We ran r2SCAN on Sc3HgO (Pm-3m) and found that its shortest Sc–O bond length is 2.20 angstrom and its shortest Sc–Hg bond length is 3.11 angstrom.
When C9H12Cu2N8O3 (P-1) is calculated with r2SCAN+rVV10, the shortest N–H bond length is 1.02 angstrom, the shortest C–H bond length is 1.09 angstrom, the shortest C–N bond length is 1.17 angstrom, the shortest C–O bond length is 1.26 angstrom and the shortest Cu–O bond length is 1.89 angstrom.
We ran r2SCAN on Sr8Ga2Al (C2/m) and found that its shortest Sr–Ga bond length is 3.22 angstrom and its shortest Sr–Al bond length is 3.46 angstrom.
When ordered Sn0.5Ge0.25Si0.25 (I-42d) is calculated with r2SCAN, the shortest Sn–Si bond length is 2.61 angstrom and the shortest Sn–Ge bond length is 2.65 angstrom.